First-principles data

According to derived from the study of a defect (r2SCAN, against HSE06's band edges), and from the study of self-trapping (r2SCAN, with the carrier's self-interaction removed), ν-DyBO3 has a cost of replacing a hole by a proton of -1.32 eV.
According to DFT (r2SCAN), a hydrogen interstitial (H_i) in Rh2WO6 (space group P42/mnm, No. 136) has a binding energy of one added H atom of 0.16 eV, a volume that one added H atom takes up of 3.5 Å³ and a change of the cell's net moment with one H atom added of 0.00 μB.
According to hybrid DFT (HSE06), Ge2SiSe6 (space group C2/c, No. 15) has a calculated band gap of 2.2 eV.
According to DFT (PBEsol), the (31-1) surface of Ba7Ca(O2)8 (space group Cm) has a surface energy of 0.6 J/m2.
According to r2SCAN+rVV10, KCaNb2O6 (space group Cmmm, No. 65) has a shear modulus of 103 GPa and a Young's modulus of 259 GPa.
At the r2SCAN+rVV10 level, Rb3As2Cl9 (space group Pnma, No. 62) shows a binding energy of a hydrogen-like donor of 54.13 meV, an orbital radius of a hydrogen-like donor of 8.9 Å and a static permittivity that screens a point charge of 16.2.
At the r2SCAN+rVV10 level, Cd2ZnSe2S(110) surface (space group Cmc21, No. 36) shows a surface energy of 0.5 J/m2.
According to DFT (r2SCAN), Pt3Ge(211) surface (space group I4/mcm, No. 140) has a surface energy of 1.5 J/m2.